{"formula": "intermetallic Mo2IrAg2Pt3", "sg": "Pmm2, #25", "xc": "PBEsol", "V/N [Å³ per atom]": 15.2}